First-principles data

Compound; Symmetry; Functional; Remark; Calculated E_g [eV]
Ti2NbC2; C2/c; DFT-r2SCAN; -; 0.00
triclinic Yb2Te5O13; P-1, No. 2; DFT-HSE06; -; 3.78
monoclinic AgCu16Hg8Si7Te24S8; Cm, No. 8; r2SCAN+rVV10; -; 0.00
η-carbide W3Mn3C; -; DFT-r2SCAN; -; 0.00
tetragonal Li2BaSiTe4; I-42m, No. 121; HSE06+D3; -; 1.22
trigonal Mg2In2Se5; P-3m1, No. 164; HSE06+D3; -; 1.60
cubic Ba3Bi4O12; Im-3m, No. 229; DFT-HSE06; -; 0.00
CaS3O10; P21/c; DD-r2SCANH; -; 10.16
HfTi7O16; P1; r2SCANh; -; 3.73
tetragonal PrPt2In6Sn; I4/mmm, No. 139; r2SCAN+rVV10; 4f levels left out; 0.00
orthorhombic Ca3Sn2O7; Cmc21, No. 36; DD-r2SCANH with spin-orbit coupling; -; 5.80
SrCuSb2; Pnma; DFT-r2SCAN; -; 0.00